{"compound": "orthorhombic LaY₂Si₂Te", "space_group": "No. 59", "method": "DFT (r2SCAN)", "V/N [A^3/atom]": 25.9}
{"compound": "rhombohedral Zr₃Au₂N₂ (0001) surface", "space_group": "No. 166", "method": "DFT (r2SCAN)", "surface energy [J/m^2]": 1.04}